Calculated properties

Task: estimate the HSE06 result for TiSn(BO3)2 [R-3].
Answer: calculated minimum direct band gap 3.23 eV

Task: estimate the PBE result for cubic ClMoS [F-43m].
Answer: calculated minimum direct band gap 0.79 eV

Q: What does r2SCAN+D4 give for triclinic (C2H4O)(Br2) [P-1]?
A: The calculated minimum direct band gap is 2.68 eV.

Q: What does HSE06 give for hexagonal Cd2KSb3Zn2 [P6_3/mmc]?
A: The calculated minimum direct band gap is 0.73 eV.